PuPt$_2$Si$_2$ (Cmme), Ga atom occupying a Si lattice site (Ga$_\text{Si}$) (4-fold site), 1/12 substitution; PET-OMat-S (machine-learned potential) (remark: not the ground state); substitutional energy 0.33 eV